Calculated properties

Formula & System & Method & Closest C(ads)–Ir(surf) contact [angstrom] & Closest O(ads)–Ir(surf) contact [angstrom] & Maximum C-C bond length within the adsorbate [angstrom] & Maximum Ir-O bond length within the adsorbate [angstrom] & Maximum C-O bond length within the adsorbate [angstrom] \\
\hline
Ir(acac)3 on Ir(211) precovered with 2.2 × 10¹⁴ B atoms/cm² & 1.82 nm² cell, acac: acetylacetonate & rev-vdW-DF2 & 2.15 & 2.09 & 1.50 & 2.03 & 1.41 \\